Pt4SO3 (I-42m, #121) | RPA@r2SCAN | energy of mixing from PtS and PtO in the P42/mmc structure: 26.38 meV/atom